Calculated properties

compound  symmetry  method  adsorption energy of N by a learned potential, which relaxed the structure [eV]
(110)-oriented Ru₂ScEr surface  P4/mmm  PET-MAD, on a structure that it relaxed and DFT didn't  -1.52